Ba-Rh-Pd compound Ba6RhPd (C2/m), V_Ba[0] (site 1 of 2), 32-atom cell
functional: r2SCAN meta-GGA
density of states within about 0.4 eV of the Fermi level: 0.778 states/eV per atom

magnesium gold oxide MgAu2O4 (C2/c), Mg_Au[0], 28-atom cell, from the pure elements
functional: optPBE-vdW
remark: doubtful: it includes the strain energy of another functional's geometry
formation energy: -3.62 eV